Simulation summary

(001)-oriented nickel germanide surface in P4/nmm, #129, 4.8 Å thick film
functional: r2SCAN+rVV10
remark: doubtful
density of states within about 0.2 eV of the Fermi energy: 0.269 states/eV per atom

SrCa2Zn2Si2 in R-3m, (11-20) surface, 8.3 Å film
functional: HSE12s
density of states within about 0.2 eV of the Fermi energy: 0.414 states/eV per atom

(11-20)-oriented Pt2Zn4AlSi surface in P-6m2, #187, 8.4 Å thick film
functional: PBEsol
density of states within about 0.2 eV of the Fermi energy: 0.255 states/eV per atom

(11-20)-oriented MgZnGa surface in P-6m2, #187, 13.0 Å thick film
functional: PBEsol
density of states within about 0.2 eV of the Fermi energy: 0.387 states/eV per atom